Computed values

1. hcp Ru (11-24)[1-100] symmetric tilt grain boundary containing S, solute at the most compressed Ru site of the GB, 1 atom per 0.65 nm²: r2SCAN meta-GGA (remark: this method missed its lab check) segregation energy relative to a substitutional site in bulk Ru (negative = favorable segregation) -0.63 eV
2. bare W(110) slab, reaction HfCl4 → HfCl3* + Cl* at a full inhibitor layer of butanoic acid (bound by nPrCOOH → C4H7O* + O* + ½ H2; 4.0 per nm²), 1.48 nm² supercell, gas pressure 10 Pa: transition-state theory on r²SCAN+rVV10 (remark: not checked against measurements; a lower path may exist; from a constrained structure, not a true saddle; the inhibitors move aside, over an unknown barrier; the top may be a constrained point on the way into the layer; with estimated vibrations) Arrhenius parameter Ea for the rate constant from the adsorbed state at 250 °C 0.77 eV, log10 of the attempt frequency for reaction from the adsorbed state in s⁻¹ at 250 °C 13.4, base-10 logarithm of the unimolecular rate constant from the adsorbed state in s⁻¹ at 250 °C 6.0, log10 kr (reverse reaction, kr in s⁻¹) at 250 °C 8.4, lg(rf / s⁻¹) per site, reverse reaction excluded, T = 250 °C 3.9
3. O-vacancy defect near the interface of an amorphous SiO2 film on amorphous InGaZnO4 (model #2), site in the amorphous SiO2 film, 4.4 Å off interface 1, CN = 2 (Si): TASK (remark: one site in one model; a nearby site is lower; a lower state of another sort isn't counted; not converged with the cell's size; the same calculation in HSE06 missed its lab check) +2/0 trap level above the valence band edge of amorphous InGaZnO4 1.39 eV
4. the gas-phase dissociation SbCl2(SH)⁻ → SbCl2 + SH⁻: ωB97M-V//ωB97X-D3(BJ) (remark: not checked against measurements) E_diss at 0 K 2.19 eV
5. β-silicon nitride, Si_i, total spin moment of 1 μB in the +3 charge state and 0 μB in the +2 charge state, with a metastable structure in the +2 charge state: DD-r²SCAN (remark: such values missed their lab check) free-to-bound emission linewidth at 0 K (electron capture in charge state +3) 0.69 eV
6. solution-phase equilibrium C2H5NO2 + [Hf(OH)2(H2O)6]²⁺ ⇌ [Hf(C2H5NO2)(OH)2(H2O)3]²⁺ + 3 H2O (solvent: water), ligand, in any protonation state: glycinate: r²SCAN-D4/SMD//B3LYP-D4 with 12 explicit outer waters (remark: not checked against measurements, and ωB97M-V/SMD's mean absolute error on binding constants is 1.8 log units) log K value for the reaction at 25 °C 5.0
7. isolated neutral F–V atom pair, lowest unrestricted SCF solution located: scalar-relativistic r²SCAN ⟨S^2⟩ at 0.4 Å separation 0.00, ⟨S^2⟩ at 0.45 Å separation 0.12, ⟨S^2⟩ at 0.5 Å separation 0.86, ⟨S^2⟩ at 0.6 Å separation 2.00, ⟨S^2⟩ at 0.7 Å separation 2.00, ⟨S^2⟩ at 0.8 Å separation 2.00
8. HfO2 (amorphous, 6.7 surface OH per nm²), N atom (bonded to 3 C, and to Hf of the surface) of intact adsorbed NMe3, areal coverage of 0.84 per square nanometer: HSE06 ΔSCF on r²SCAN+rVV10 geometries (remark: not checked against measurements; one small patch, and a learned potential made the glass) core-level N 1s binding-energy shift (relative to N bonded to 3 C in gaseous NMe3) -0.07 eV
9. scission of surface-bound Co(CO)3(NO) into surface-bound Co(CO)2(NO) and CO on Co(0001): RPBE//rev-vdW-DF2 (remark: it probably has a faster way to split; no saddle, as the path falls straight to the products) highest energy on the proposed pathway, relative to the vapor-phase reactant -0.04 eV
10. an O vacancy in a stack of monoclinic HfO2(010) between W(110) electrodes, 1.7 Å from the electrode's outer plane at interface 1, at a site bonded to 1 Hf + 2 W, 9.4×10¹³ per cm²: HSE06 hybrid DFT (remark: one site in one model) Bader electrons gained by the electrode from the defect 1.02
11. gas-phase dissociative electron attachment e⁻ + n-C6H14 → CH3CH2CH2CH2CH2 + CH3⁻, parent molecule: hexane: B2GP-PLYP-D3(BJ)//ωB97X-D3(BJ) (remark: not checked against measurements) thermochemical threshold Eth(0 K) 3.73 eV
12. gas-phase dissociation Ru(acac)2(CO)⁺ → Ru(acac)2⁺ + CO, acac: acetylacetonato: ωB97M-V//ωB97X-D3(BJ) (remark: not checked against measurements) E_diss at 0 K 1.12 eV